DFT results

1. intermetallic Mg3Pd in #185, O_{i} (q = 0) defect, 24-atom supercell, Mg-rich conditions: GGA-PBEsol formation energy -3.78 eV
2. ordered InP0.75Sb0.25 in #160, (11-20) surface, t_film = 6.4 Å: HSE theoretical smallest direct gap 1.184 eV
3. Cu2HfSe2Te in #12, (110) surface, t_film = 3.8 Å: optB88-vdW electron affinity 4.54 eV
4. Pd2AgSn4 in R-3m: r2SCAN+D3(BJ) formation energy -0.28 eV per atom
5. intermetallic ScPdAuZn in #216, Au_{Pd} (q = 0) defect, 32-atom supercell: AM05 density of states within about 0.4 eV of the Fermi level 0.482 states/eV per atom
6. cubic BaSnO3 in #221, Co_{Sn} defect, 1 out of 8: r2SCAN+rVV10 substitution energy 3.73 eV
7. calcium nickel silicide CaNiSi2 in #15, Pb_{Si} defect (4-fold site), 1 out of 16: r2SCAN+rVV10+SOC (remark: doubtful: it includes the strain energy of another functional's geometry) substitution energy 1.74 eV
8. AlPSiS in #156: r2SCAN+D3(BJ) volume 21.2 Å³ per atom
9. intermetallic InAg in #51: r²SCAN volume 20.4 Å³ per atom
10. ordered Ga0.25Al0.75As0.5Sb0.5 in #115, Zn_{Ga} defect, 1 out of 4: r2SCAN+SOC substitution energy 0.51 eV
11. intermetallic Pt7Pd2 in #162, (0001) surface, t_film = 13.5 Å: r2SCAN+rVV10 work function 5.84 eV
12. La2AuCu, (110) film, about 8 Å thick (on the ordered crystal's own axes): HSE (remark: doubtful: this k-mesh is coarse for a metal) work function 2.97 eV